Computed values

Task: estimate the r2SCAN+rVV10 result for perovskite PbSnO3 (stress-free, space group R3c, pseudocubic axes a ≤ b ≤ c) (remark: not checked against measurements).
Answer: average cation–anion–cation bond angle between linked octahedra 161.5 degrees and largest deviation of α, β or γ from 90° 0.2 degrees

Q: What does binary-encounter-Bethe (BEB) theory on Hartree-Fock orbitals with an ωB97M-V threshold give for gaseous Pt(OH) (name: hydroxoplatinum) (remark: not checked against measurements; Hartree-Fock's electronic state may differ from DFT's)?
A: The total electron-impact ionization cross section Q_ion(70 eV) is 8.03 Å², the total electron-impact ionization cross section Q_ion(100 eV) is 7.98 Å², the total electron-impact ionization cross section Q_ion(200 eV) is 6.63 Å², the total electron-impact ionization cross section Q_ion(500 eV) is 4.06 Å² and the total electron-impact ionization cross section Q_ion(1000 eV) is 2.51 Å².

Task: estimate the HSE06+rVV10 on r2SCAN+rVV10 geometries result for one Bi atom on free-standing monolayer 1H-MoS2 with a 21.8° tilt boundary of pentagons and heptagons, with S-S bonds (remark: the same calculation in r2SCAN+rVV10 missed its lab check).
Answer: E_ads at the most favorable site, referenced to the isolated atom, positive for binding 1.10 eV, relative energy of the permeation transition state (reference: isolated atom) 0.96 eV, lowest-energy-site energy with respect to an adatom on the pristine monolayer -0.73 eV and transition-state energy for passing through the sheet, relative to an adatom on the pristine sheet 1.33 eV

Q: What does r2SCAN+rVV10 give for the reaction Si-O + HF → Si-F + H-O of one molecule with one Si-O bond in porous organosilicate glass (SiCOH) with a CH3:Si ratio of 2:3 (Si₂₇C₁₈O₄₅H₅₄ model) (at one 1.63 Å bond picked for a low product, with the attacked Si bonded to 3 O and 1 C, and the leaving O to 2 Si at an angle of 138° to the bond, with the molecule beside it, before it reacts) (remark: the glass is a bond-switching model)?
A: The net atomic charge on the attacked Si (Bader) is 3.15 e, the Bader charge q(O) of the leaving atom is -1.63 e, the q_Bader(F of the molecule) is -0.79 e and the q_Bader(transferred H) is 0.75 e.

Q: What does scalar-relativistic PBE0 give for an isolated pair of neutral B and Co atoms (lowest electronic state found, relative to the separate atoms) (remark: not checked against measurements)?
A: The E_int at R = 0.1 Å is 9642.1 eV, the E_int at R = 0.125 Å is 6726.7 eV, the E_int at R = 0.15 Å is 4907.7 eV, the E_int at R = 0.2 Å is 2814.6 eV, the E_int at R = 0.25 Å is 1727.9 eV and the E_int at R = 0.3 Å is 1124.1 eV.

Task: estimate the LAK on r2SCAN geometries result for 4H-SiC (P63mc) doped with boron to 1.0×10²¹ cm⁻³ (2.08% of the carbon sites) (uncharged dopants in a regular array, each on a quasi-cubic site next to 4 silicon atoms, r2SCAN lattice as before doping, 3m symmetry at the dopant, SOC ignored) (remark: not checked against measurements; another form is close in energy, and other methods may prefer it).
Answer: doping-induced valence band edge shift (aligned at the host cores) 0.217 eV, spectral weight P_Km(k) of the valence band edge state 74 %, projection of the VBM state onto B 11 %, minority-spin VBM minus majority-spin VBM 0.039 eV, CBM shift upon doping, with host-core alignment 0.068 eV and Bloch character retained by the conduction band edge 99 %

Task: estimate the r2SCAN+rVV10 result for MoO₂Cl₂ on the rutile SnO₂ (110) surface, bare (not dissociated, surface concentration 0.78E14 cm-2) (remark: partly dissociated, with a bond stretched by over 18%; at best metastable, as a reacted form is lower in r2SCAN+rVV10; a bond of the surface opens).
Answer: minimum O-Sn distance between adsorbate O and surface Sn 2.09 Å, minimum Mo-O distance between adsorbate Mo and surface O 1.81 Å, largest Mo-O bond length change upon adsorption 0.373 Å and largest Mo-Cl bond length change upon adsorption 0.074 Å

Task: estimate the HISS result for an interstitial O atom in beta-Si₃N₄ (space group P6₃/m, no. 176) (spin state with total moment 1 μB for defect charge +1 and 0 μB for defect charge 0, metastable form of the defect at charge 0) (remark: such barriers missed their lab check, and real ones can be far lower).
Answer: activation barrier for capture of a hole at charge 0, Marcus model 0.00 eV

Q: What does rev-vdW-DF2 give for an ordered monolayer of the silanetriol C12H12O3Si (O-H* + R-Si(OH)3 → O-Si(OH)2R* + H2O, R = biphenyl-4-yl) on hydroxylated α-Al2O3(0001), with 15.3 bridging OH per nm² (5.11 molecules per nm², 2 per cell) (remark: the silanes aren't cross-linked)?
A: The average number of bonds to the surface is 1 per molecule and the mean bond length between adsorbate Si and surface O is 1.63 Å.

Q: What does HSE06-D3//r2SCAN+rVV10 give for SiH3(NMe2) adsorbed on chlorinated rutile TiO2(110), with 2.6 terminal Cl and 2.6 bridging Cl per nm² (not dissociated, surface concentration 0.87E14 cm-2) (remark: not checked against measurements; depends on the slab's thickness; at best metastable, as a reacted form is lower in r2SCAN+rVV10)?
A: The E_ad (negative values indicate attraction to the surface) is -1.09 eV.

Task: estimate the r²SCAN result for an O atom (bonded to 3 In; 3.64 Å from the defect) at interstitial H (charge -1; as a hydroxyl; nearest metals Ga at 2.6 Å, Zn at 2.6 Å, Ga at 2.7 Å, Zn at 2.7 Å and In at 3.0 Å) in melt-quenched amorphous InGaZnO₄ (quench rate 270 K/ps) (remark: such values missed their lab check; a learned potential made the glass; it may ionize in a larger cell; metals trap two of the electrons, and in HSE06 such forms are almost never as stable as charge +1; includes a lasting rearrangement of the glass).
Answer: C_Q(¹⁷O) 5.53 MHz and quadrupolar asymmetry parameter η_Q 0.32

Task: estimate the RPBE//rev-vdW-DF2 result for CH₂NCH₂_ads → CH₂NCH_ads + H_ads on silicon-terminated tetragonal WSi₂(112).
Answer: activation energy from the adsorbed reactant 1.29 eV

Q: What does optB88-vdW//rev-vdW-DF2 give for the reaction Ni(dmap)2(g) + 6 SiH2Cl2(g) → NiSi2(s) + 2 CH3N(CH3)CH2C(CH3)O(g) + 4 SiHCl3(g) + 5 H2(g) (dmap: 1-dimethylamino-2-propoxide) (remark: this method missed its lab check, putting depositions too far uphill)?
A: The reaction energy from total electronic energies is -0.10 eV, the ΔG_rxn (200 °C, each gas at 1 bar) is -3.17 eV, the ΔG_rxn (300 °C, each gas at 1 bar) is -3.70 eV and the ΔG_rxn (400 °C, each gas at 1 bar) is -4.25 eV.

Q: What does PBE0-D3(BJ)//ωB97X-D3(BJ) give for the dissociation of an isolated C₄H₂ molecule into CHCCC and H⁻ upon capture of a free electron (parent molecule: butadiyne) (remark: not checked against measurements)?
A: The thermochemical threshold E_th(0 K) is 4.89 eV.

Q: What does r²SCAN give for an O atom (bonded to 4 In; 3.93 Å from the defect) at an O vacancy (charge 0; the missing O was bonded to 4 In; nearest metals In at 2.0 Å, In at 2.0 Å, In at 2.5 Å, In at 3.0 Å and Zn at 3.4 Å) in amorphous InGaZnO_x (In/Ga/Zn molar ratio 10/1/1) (remark: not checked against measurements; a learned potential made the glass; it may ionize in a larger cell; with the core hole its sign may differ)?
A: The ΔE_B(O 1s, initial state) with respect to the pristine-film O average is 0.01 eV and the initial-state contribution to the O 1s binding energy shift, referenced to the same atom with no defect present is -0.03 eV.

Q: What does HSE06 (relaxed in HSE06) give for N on O's site in amorphous In-Zn oxide (In:Zn = 1:2) (at an O site originally bonded to Zn at 1.96 Å, In at 2.22 Å, In at 2.23 Å, In at 2.26 Å) (remark: a learned potential made the glass; not checked against measurements, and a related check on crystals missed; the RPA puts such levels lower in energy; one site in one model)?
A: The (1+/1-) transition level below the conduction band is 0.88 eV.